r2SCAN predicts that Sn4In3Ag2 in C2/m has a N(EF) of 0.44 per eV per atom.
r2SCAN gives Ni11Sc3Ge4 in P63/mmc a N(EF) of 0.78 per eV per atom.
r2SCAN predicts that Zn6AuPd5 in Cmmm has a N(EF) of 0.23 per eV per atom.
r2SCAN predicts that Fe4Mn2Ge2C in Fmmm has a N(EF) of 0.40 per eV per atom.
r2SCAN gives Pd6Ba2SbTe in C2/m a N(EF) of 0.33 per eV per atom.
r2SCAN+rVV10 predicts that TiCr2LiSe6 in P-3m1 has a N(EF) of 0.30 per eV per atom.
r2SCAN gives NbHf3Sc2N6 in C2/m a N(EF) of 0.24 per eV per atom.
r2SCAN predicts that La2PdSi in P21/m has a N(EF) of 0.58 per eV per atom.
r2SCAN gives CeAu3Al7 in R-3c a N(EF) of 0.27 per eV per atom.
r2SCAN gives ScPd3S4 in Pm-3n a N(EF) of 0.49 per eV per atom.
r2SCAN gives Cu3NiZr8 in P4/mmm a N(EF) of 0.52 per eV per atom.
r2SCAN+rVV10 predicts that Nb3Se4S2 in P3m1 has a N(EF) of 0.37 per eV per atom.
r2SCAN predicts that Ca2PtCuN in P4/mmm has a N(EF) of 0.096 per eV per atom.
r2SCAN predicts that ZnMn2C in P63/mmc has a N(EF) of 0.35 per eV per atom.
r2SCAN gives PtIr2 in Immm a N(EF) of 1.19 per eV per atom.
r2SCAN gives Ni12Mn3Zr in P4/mmm a N(EF) of 0.44 per eV per atom.
r2SCAN gives InPtRuZr in F-43m a N(EF) of 0.39 per eV per atom.
r2SCAN gives ZnBaSi in P-6m2 a N(EF) of 0.26 per eV per atom.
r2SCAN predicts that Sc8P3Se4 in C2/m has a N(EF) of 0.45 per eV per atom.
r2SCAN gives Pd3Sc2Ca in P4/mmm a N(EF) of 0.57 per eV per atom.
r2SCAN+rVV10 gives BaPd2BiSb in P21/m a N(EF) of 0.48 per eV per atom.
r2SCAN predicts that GaEu2O3F in P4/nmm has a N(EF) of 0.22 per eV per atom.
r2SCAN gives Zn2Ni3Fe in P4/mmm a N(EF) of 0.54 per eV per atom.
r2SCAN predicts that Al2PtRhLa in P4/nmm has a N(EF) of 0.49 per eV per atom.
r2SCAN gives Pt6Ni5Fe in Cmmm a N(EF) of 0.83 per eV per atom.
r2SCAN+rVV10 predicts that Ga2Ba6NF in Fm-3m has a N(EF) of 0.59 per eV per atom.
r2SCAN predicts that Rh3PdTe6 in R3 has a N(EF) of 0.59 per eV per atom.
r2SCAN predicts that Zr3ScN in P21/c has a N(EF) of 0.88 per eV per atom.
r2SCAN gives CaCu8Sn3 in P3m1 a N(EF) of 0.28 per eV per atom.
r2SCAN predicts that Zn6RhNiSr2 in Fm-3m has a N(EF) of 0.30 per eV per atom.
r2SCAN predicts that Zn4AgBa2Ge3 in P-4m2 has a N(EF) of 0.33 per eV per atom.
r2SCAN predicts that Zr6NbZn in Fmmm has a N(EF) of 1.07 per eV per atom.